Simulation summary

Formula  Symmetry  experiment  Theory  Remark  Result
Li2BiInS4  P2/c  -  r2SCAN  without LO-TO splitting  highest optical phonon frequency at Γ 315 cm-1
LiTiCoSn  F-43m  -  r2SCAN+rVV10  -  V/N 13.8 Å³ per atom
scheelite lutetium lithium fluoride  -  -  r2SCAN  -  enthalpy of formation -4.01 eV per atom
cubic potassium metatantalate  -  density = 7.013 g/cm³ (perovskite type, X-ray cell volume)  r2SCAN  -  D_calc 7.01 g cm⁻³; cohesive energy (E_coh) 6.39 eV per atom
Cd(IO3)2 (cadmium(II) iodate)  P2_1  -  PBEsol  -  magnetic moment 0.00 Bohr magnetons per atom
Li2CoRhO4  Pmc2_1  -  r2SCAN+U  -  magnetic moment 0.00 Bohr magnetons per atom
α-gallium germanium telluride  -  density = 5.46 g/cm³ (rhombohedral, calculated from lattice parameters, X-ray)  PBEsol  -  D_calc 5.40 g cm⁻³
CsCuTiSe3  Cmc2_1  -  r2SCAN+rVV10  -  enthalpy of formation -1.17 eV per atom
Ba5Te4I6  P4/n  -  r2SCAN+rVV10  -  V/N 39.8 Å³ per atom
Ag3BeTeI3  R3m  -  r2SCAN  -  magnetic moment 0.00 Bohr magnetons per atom
K2Zn2O(SO4)2  I4  -  HSE06  -  computed direct gap Eg^dir 3.98 eV
MgIrAl2  P4_2/mnm  -  r2SCAN, from the Fermi surface  -  average plasma frequency ωp 1.70 eV
AlGeO3  P-31m  -  r2SCAN+rVV10  -  enthalpy of formation -2.51 eV per atom
GaAlGeO5  Cc  -  HSE06  -  computed VBM–CBM gap 5.24 eV
LaBe  P63/mmc  -  r2SCAN  -  V/N 22.6 Å³ per atom
BaAlGeH  P-3m1  -  r2SCAN+rVV10  -  D_calc 4.60 g cm⁻³; cohesive energy (E_coh) 3.73 eV per atom